First-principles data

With HSE06@PBE, we obtain for hexagonal ordered Ge1.5Si1.5N4 (P-6) (biaxially strained by -1.5% in the (0001) plane) a calculated direct band gap of 4.774 eV.

With DFT (PBE), we obtain for rhombohedral ordered Sc0.5In0.5N (R-3m) (biaxially strained by -2.4% in the (0001) plane) a strain energy Es of 19.12 meV atom⁻¹ and an average in-plane normal stress (+ tensile, − compressive) of -10.77 GPa.

Calculations on monoclinic Cd1 Mg1 O3 Zn1 (Cm) with DFT (PBEsol) (remark: doubtful) yield a directionally averaged hole effective mass (harmonic mean) of 0.522 m_0.

Calculations on tetragonal C2 Hf1 Nb1 (P4/mmm) with DFT (PBEsol) yield a density of states N(E) averaged over approximately EF ± 0.2 eV of 0.298 states/eV per atom, a mean Fermi velocity ⟨vF⟩ of 7.084 10⁵ m/s, an orientationally averaged unscreened plasma frequency of 6.074 eV, a ħω_p,ab of 5.865 eV, a Drude plasma energy ħω_p along the c axis of 6.472 eV and a ρ0λ averaged over transport directions of 10.02 10⁻¹⁶ Ω m².